Task: estimate the optB88-vdW result for a (010)-oriented surface of Al₄GaAs₅ [Cm, monoclinic] (4.0 Å thick layer).
Answer: conduction band minimum below the vacuum level 3.81 eV

Task: estimate the PBEsol result for Zn₄TeSe₃ [P-43m, cubic].
Answer: bulk modulus 61 GPa